Computed values

InSb (F-43m) with Bi replacing 1.56% of the Sb atoms (2.3×10²⁰ cm⁻³), periodic array of neutral dopants, at the undoped r2SCAN+rVV10 lattice, no spin-orbit coupling by TASK on r2SCAN geometries (remark: not checked against measurements) -> shift of the valence band edge on doping (aligned at the host's cores) 0.009 eV, spectral weight kept by the valence band edge 100 %, share of the valence band edge on Bi 1.5 %, shift of the conduction band edge on doping (aligned at the host's cores) -0.015 eV, spectral weight kept by the conduction band edge 100 %, share of the conduction band edge on Bi 0.9 %
non-defective O atom near the HfO₂/Si(001) interface, 0.1 Å into the amorphous HfO2 from interface 2, the lower (001) face of Si against HfO2, total charge +1, reaction: H in a bond of the channel → H on the interface's O by r2SCAN (remark: one path at one site in one model; an end point may not be fully relaxed; more than one step, with one saddle converged; the path dips below its end; only H's modes are counted; not checked against measurements) -> zero-point correction to the forward barrier (with hydrogen) -0.095 eV, zero-point correction to the forward barrier (with deuterium) -0.067 eV, zero-point correction to the reverse barrier (with hydrogen) -0.201 eV, zero-point correction to the reverse barrier (with deuterium) -0.142 eV, zero-point correction to the reaction energy (with hydrogen) 0.107 eV, zero-point correction to the reaction energy (with deuterium) 0.075 eV
β-gallium(III) oxide, Al–Zn complex (Al_Ga–Zn_Ga), charge 0, spin 1/2, on the Ga site with 4 O at a mean 1.84 Å and the Ga site with 6 O at a mean 2.00 Å, about C1 symmetry, nucleus: O with 3 Ga at 1.86 to 2.00 Å, 2.45 Å from the atom with the most spin by HSE06 -> principal ¹⁷O hyperfine value (smallest in size) -8.95 MHz, principal ¹⁷O hyperfine value (middle in size) -9.02 MHz, principal ¹⁷O hyperfine value (largest in size) -107 MHz, core-polarization part of the isotropic ¹⁷O hyperfine coupling 28.0 MHz
cubic BN (F-43m) with Cd/(Cd+B) = 6.25% (5.3×10²¹ cm⁻³), periodic array of neutral dopants, at the undoped r2SCAN lattice by r2SCAN (remark: not checked against measurements) -> mean linear lattice strain if the cell were freed 2.807 %, linear lattice strain per dopant density 5.28 Å³, calculated change in the band gap from the dopants' lattice strain alone -0.110 eV
tetragonal MgZnSe₂ (No. 115), La-for-Mg substitution (La_Mg), an ordered alloy, with the pure elements as reservoirs by r2SCAN+rVV10 with HSE06 band edges (remark: not checked against measurements) -> formation energy with Fermi level in mid gap -0.74 eV, most stable charge with Fermi level in mid gap 1 e
monoclinic zirconium dioxide, Sr-for-Zr substitution (Sr_Zr), net spin 0 μB at charge 0 and 1 μB at charge -1, in a metastable form at charge -1 by HSE06 (remark: one charge is never the lowest (negative U); the carrier changes its orbital on the way; one vibration describes it poorly; the host also self-traps holes; such barriers missed their lab check, and real ones can be far lower) -> classical capture barrier from the configuration-coordinate curves (hole capture at charge -1) 0.89 eV
the reaction SiCl4* → SiCl3* + Cl* on Si-terminated tetragonal MoSi2(112) precovered with 16.9 Si per nm², 1.24 nm² cell by r2SCAN+rVV10//rev-vdW-DF2 (remark: the same calculation in rev-vdW-DF2 missed its lab check on clean surfaces' barriers; the layer has a lower arrangement that the search missed; the surface itself rearranges; counts from the reactant's rearranged layer; DFT didn't follow the whole path) -> energy of the transition state relative to the gas-phase reactant -0.01 eV, energy of the transition state less that on the clean surface, both relative to the gas -0.54 eV
corundum (aluminum oxide), Ca–F complex (Ca_Al–F_O), charge +1, spin 1/2, about C1 symmetry by r2SCAN on HSE06 geometries -> net spin on all the Al atoms -0.01 electrons, net spin on all the Ca atoms 0.01 electrons, net spin on all the F atoms 0.00 electrons, net spin on all the O atoms 1.00 electrons